First-principles data

compound; symmetry; case; functional; remark; E_surf [J/m2]
Cs2Li3At5; C2/m; (010) surface, 7.2 Å film; DFT-PBEsol; -; 0.2
Ag3Cu; P4/nmm, no. 129; (100)-oriented surface, 5.7 Å film; DFT (LDA); doubtful: it includes the strain energy of another functional's geometry; 1.7
AgCuAu2Sn2; Immm, no. 71; (001)-oriented surface, 6.8 Å film; PET-OMat-S (machine-learned potential); -; 0.5
Y2PtAg; P4/mmm; (110) surface, 9.9 Å film; hybrid DFT (HSE06); doubtful: it includes the strain energy of another functional's geometry; 1.0
TiMo3; Fm-3m; (110) surface, 4.4 Å film; EAM (force field); -; 1.9
Li2IrSi3; P63/mmc; (10-10) surface, 8.6 Å film; MACE-MPA-0 (machine-learned potential); -; 0.7
Zn6S5Se; C2, no. 5; (100)-oriented surface, 5.7 Å film; Stillinger-Weber (force field); -; 1.2
La2PtSi2; C2/m, no. 12; (010)-oriented surface, 4.3 Å film; HSE03; doubtful: it includes the strain energy of another functional's geometry; 1.2
PtCu3; P63/mmc, no. 194; (0001)-oriented surface, 10.6 Å film; r2SCAN+SOC; -; 1.6
Co3NiCu2; P-6m2; (11-20) surface, 4.9 Å film; PET-OMat-S (machine-learned potential); -; 2.2
Pt3Sb2; Ibam, no. 72; (110)-oriented surface, 16.7 Å film; DFT-PBEsol; -; 1.5
HfTaAu; P4/nmm, no. 129; (100)-oriented surface, 6.9 Å film; optB88-vdW; doubtful: it includes the strain energy of another functional's geometry; 2.3
Ca2BiAs; P4/mmm; (110) surface, 5.0 Å film; PET-OMat-S (machine-learned potential); -; 0.4
MgGa5; C2/m, no. 12; (110)-oriented surface, 14.7 Å film; DFT (LDA); doubtful: it includes the strain energy of another functional's geometry; 0.6
Pt2Te; P63/mmc, no. 194; (0001)-oriented surface, 13.0 Å film; mBEEF; doubtful: it includes the strain energy of another functional's geometry; 1.9
Mn3Ge; P63/mmc, no. 194; (10-11)-oriented surface, 12.0 Å film; PET-OMat-S (machine-learned potential); -; 1.9
ZrW2MoN2; P4mm, no. 99; (110)-oriented surface, 4.3 Å film; optPBE-vdW; doubtful: it includes the strain energy of another functional's geometry; 1.8
In3N2P; Imm2, no. 44; (100)-oriented surface, 3.7 Å film; BEEF-vdW; doubtful: it includes the strain energy of another functional's geometry; 0.7
Ag8In; I4/mmm; (100) surface, 4.3 Å film; vdW-DF2; doubtful: it includes the strain energy of another functional's geometry; 0.7
YScIn2N4; P21/m; (010) surface, 5.0 Å film; DFT (r2SCAN); -; 2.1
AgInSn2; P4/mmm, no. 123; (110)-oriented surface, 7.0 Å film; DFT (r2SCAN); -; 0.4
Ni2CuAl5; R3m, no. 160; (11-20)-oriented surface, 6.9 Å film; EAM (force field); -; 1.3
CsK2Br3; Immm, no. 71; (010)-oriented surface, 13.7 Å film; PET-OMat-S (machine-learned potential); -; 0.1
Pd5Zn4Al; P4/mmm; (101) surface, 9.0 Å film; HISS; doubtful: it includes the strain energy of another functional's geometry; 1.6
Sc3Rh2Pt; P4/mmm, no. 123; (101)-oriented surface, 9.1 Å film; hybrid DFT (HSE06); doubtful: it includes the strain energy of another functional's geometry; 1.9
Nb3W3Mo2; Immm; (010) surface, 9.0 Å film; HSE12; doubtful: it includes the strain energy of another functional's geometry; 3.2
Sr3CaS4; P4/mmm, no. 123; (110)-oriented surface, 11.8 Å film; HISS; doubtful: it includes the strain energy of another functional's geometry; 0.4
Co2Ni3; I4/mmm, no. 139; (001)-oriented surface, 17.5 Å film; EAM (force field); -; 2.4
Rb2ZrCl4Br2; C2/m, no. 12; (010)-oriented surface, 3.6 Å film; DFT (r2SCAN); -; 0.1
ScO2; C2/m, no. 12; (010)-oriented surface, 10.1 Å film; DFT (r2SCAN); -; 1.6
CoPd; P-6m2, no. 187; (11-20)-oriented surface, 6.6 Å film; HSE12s; doubtful: it includes the strain energy of another functional's geometry; 1.1
Mg2Zn3S4Se; Imm2, no. 44; (010)-oriented surface, 7.8 Å film; DFT-PBEsol; -; 0.5